We ran r2SCAN on tetragonal HfCuSiP (P4/nmm, No. 129) and found that its volume per atom is 14.9 Å³ per atom.
We ran PBEsol on Mg2HfTiO6 (R3) and found that its volume per atom is 10.7 Å³ per atom.
We ran PBEsol on tetragonal Sr₄Sb₂O (I4mm, No. 107) (-2% uniaxial strain along [001]) and found that its volume per atom is 29.4 Å³ per atom.
We ran SevenNet-0 (machine-learned potential) on orthorhombic MoSi₂C₃ (Imm2, No. 44) and found that its volume per atom is 11.1 Å³ per atom.
We ran LDA on orthorhombic ScPd₂ (Fddd, No. 70) and found that its volume per atom is 15.7 Å³ per atom.
We ran r2SCAN on zincblende AlP (-1.6% biaxial strain in the (111) plane) and found that its volume per atom is 20.0 Å³ per atom.
We ran LDA on orthorhombic AgGaSeTe (I2₁2₁2₁, No. 24) and found that its volume per atom is 26.7 Å³ per atom.
We ran rVV10 on monoclinic MoWReS₅Te (Cm, No. 8) and found that its volume per atom is 20.0 Å³ per atom.